Task: estimate the r2SCAN meta-GGA result for a Ga atom (bonded to 4 O; 2.30 Å from the defect) at an O vacancy holding two H (charge +2; as one H on metal and a hydroxyl; the missing O was bonded to 3 In; nearest metals In at 2.0 Å, In at 2.1 Å, In at 2.3 Å, Zn at 3.1 Å and In at 3.2 Å) in InGaZnO<sub>4</sub> in the amorphous phase (remark: not checked against measurements; a learned potential made the glass; without the cell's charged background, about 0.2 eV higher per unit of positive charge; with the core hole its sign may differ).
Answer: ΔE<sub>B</sub>(Ga 1s, initial state) with respect to the pristine-film Ga average 0.20 eV and change in the atom's initial-state Ga 1s binding energy on introducing the defect 0.32 eV